When monoclinic ordered SrCd$_2$Al$_{0.5}$In$_{0.5}$Si in C2, No. 5 (on the lattice of Sr2Zn4AlInSi2) is calculated with PET-MAD-S 1.6 (machine-learned potential), the minimum optical phonon frequency ω$_{min}$ at the Γ point (imaginary modes negative) is 61.56 1/cm. When Mo2PtNi in Pmm2 is calculated with EAM (force field), the minimum optical phonon frequency ω$_{min}$ at the Γ point (imaginary modes negative) is 58.85 1/cm. When rhombohedral La$_2$Ge$_2$Te in R$\bar{3}$m, No. 166 is calculated with DFT-PBEsol, the minimum optical phonon frequency ω$_{min}$ at the Γ point (imaginary modes negative) is 91.51 1/cm. When AlBN2 in Pm is calculated with r2SCAN+rVV10, the minimum optical phonon frequency ω$_{min}$ at the Γ point (imaginary modes negative) is 285.2 1/cm, the mean phonon thermal conductivity κ$_{ph}$ at a temperature of 300 K is 73.44 W/(m K) and the direction-averaged lattice contribution to the thermal conductivity at 300 K with every element isotopically pure is 74.32 W/(m K). When orthorhombic CaPtGe in Imm2, No. 44 is calculated with DFT-r2SCAN, the minimum optical phonon frequency ω$_{min}$ at the Γ point (imaginary modes negative) is 75.80 1/cm. We ran DFT-HSE06 on ScAgZnAl in F-43m (+1% biaxial strain in the (001) plane) and found that its minimum optical phonon frequency ω$_{min}$ at the Γ point (imaginary modes negative) is 119.0 1/cm. We ran DFT-PBEsol on chalcopyrite zinc germanium arsenide in I$\bar{4}$2d, No. 122 (+2.4% biaxial strain in the (110) plane) and found that its minimum optical phonon frequency ω$_{min}$ at the Γ point (imaginary modes negative) is 69.91 1/cm. When NaMg2Cd2P3 in R-3m is calculated with DFT-PBEsol, the minimum optical phonon frequency ω$_{min}$ at the Γ point (imaginary modes negative) is 52.97 1/cm. We ran rVV10 on rhombohedral Ge$_2$RuNbO$_6$ in R3, No. 146 and found that its minimum optical phonon frequency ω$_{min}$ at the Γ point (imaginary modes negative) is -157.8 1/cm. We ran HSE06+D3(BJ) on triclinic LiS$_8$ in P$\bar{1}$, No. 2 (at 3 GPa) and found that its minimum optical phonon frequency ω$_{min}$ at the Γ point (imaginary modes negative) is -92.70 1/cm. We ran DFT-r2SCAN on trigonal GaAl$_5$P$_3$As$_3$ in P3m1, No. 156 and found that its minimum optical phonon frequency ω$_{min}$ at the Γ point (imaginary modes negative) is 48.45 1/cm, its mean phonon thermal conductivity κ$_{ph}$ at a temperature of 300 K is 43.45 W/(m K), its phonon thermal conductivity perpendicular to the c-axis at 300 K is 52.98 W/(m K) and its direction-averaged lattice contribution to the thermal conductivity at 300 K with every element isotopically pure is 43.82 W/(m K). We ran PET-MAD-S 1.6 (machine-learned potential) on trigonal ordered In$_{0.25}$Al$_{0.75}$P$_{0.5}$As$_{0.5}$ in P3m1, No. 156 and found that its minimum optical phonon frequency ω$_{min}$ at the Γ point (imaginary modes negative) is 52.63 1/cm, its mean phonon thermal conductivity κ$_{ph}$ at a temperature of 300 K is 33.36 W/(m K), its phonon thermal conductivity perpendicular to the c-axis at 300 K is 39.88 W/(m K), its c-axis lattice thermal conductivity at 300 K is 20.32 W/(m K) and its direction-averaged lattice contribution to the thermal conductivity at 300 K with every element isotopically pure is 33.42 W/(m K).